With evGW0@r²SCAN, we obtain for Ge2Te5 (C2/m, No. 12) (fixed Sn2Te5 cell) a computed minimum vertical band gap of 1.117 eV.
With DFT-LDA, we obtain for Ba2SH2 (P-3m1, No. 164) (pressurized to 3 GPa) a computed minimum vertical band gap of 1.847 eV.
With SCAN, we obtain for LiCa4Al3N6 (Im-3m, No. 229) an average volume per atom of 15.8 Å^3/atom.
With r²SCAN, we obtain for Ba2CaMgZn2Se6 (C2/m, No. 12) a hole effective mass (harmonic mean over directions) of 0.530 m₀ and a max. Γ phonon freq. (computed cell) of 253.3 cm-1.